Simulation summary

With PBEsol, we obtain for Mo₂WTaGe₄Si₄ [#44] (remark: doubtful: it includes the strain energy of another functional's geometry) a ΔE_mix vs. Amm2 WMoGe₂Si₂ and Amm2 TaMoGe₂Si₂ of 4.958 meV atom⁻¹.